| Compound | Symmetry | Case | Theory | Result |
|---|---|---|---|---|
| Cd₃HgZn₃Se₇ | R3m, No. 160 | cell parameters taken from Cd₃HgZn₃S₇ | r2SCAN meta-GGA | calculated band gap 0.83 eV |
| SrW2O6 | C2/m | -1.5% biaxial strain in the (001) plane, other dimensions held | rMS-RPBEl | calculated smallest direct gap 1.446 eV |
| La2BiSb | P4/mmm | - | PET-OMat-S (machine-learned potential) | shear modulus (Hill average) 24.19 GPa; Young's modulus (Hill average) 62.08 GPa; elastic constant C11 78.51 GPa; elastic constant C12 50.14 GPa; elastic constant C13 14.23 GPa; elastic constant C33 115.2 GPa |
| LaPd₂Ga | R3̄m, No. 166 | - | rSCAN | formation energy -0.87 eV/atom |
| CaTlSbCl6 | P312 | - | DFT-LDA | electron effective mass 1.32 m_e |
| Ti2RuZn | P4/mmm | +1% uniaxial strain along [001] | DFT (PBEsol) | lowest optical phonon at the zone centre (negative if imaginary) 154.8 cm⁻¹ |
| RhPt | R-3m | - | HSE06 hybrid DFT | lowest optical phonon at the zone centre (negative if imaginary) 56.53 cm⁻¹ |
| ZnCrF₆ | R3̄, No. 148 | uniaxial strain ∥ [0001]: +2.4% | mBJ | magnetic moment 0.25 μB/atom |
| Ga₂AlBP₄ | Amm2, No. 38 | uniaxial strain ∥ [010]: -1.5% | HSE06 hybrid DFT | calculated band gap 1.63 eV |
| ordered Na₀.₅Rb₀.₅BiS₂ | C2, No. 5 | - | PET-OMAD-S (machine-learned potential) | bulk modulus 20 GPa |
| W₂AlSb₃ | P4̄m2, No. 115 | - | MACE-MPA-0 (machine-learned potential) | formation energy 0.31 eV/atom |
| YZr₂ | R3̄m, No. 166 | - | HISS+SOC | density of states within about 0.2 eV of the Fermi level 0.749 states/eV per atom; mean Fermi velocity 3.477 10⁵ m/s |